near-interface N_O in an a-HfO₂/a-InGaZn₄O₇ stack, site with 1 Ga and 2 Zn neighbors in amorphous InGaZn₄O₇, 4.0 Å away from interface 2 | r2SCAN (remark: one site in one model; one charge is only metastable; the glass itself may hold the carrier; includes a wider rearrangement of the stack; not converged with the cell's size; an unsure charge correction; the same calculation in HSE06 missed its lab check) | trap energy ET − EV for the +5/+4 transition, with respect to the a-InGaZn₄O₇ valence band 1.41 eV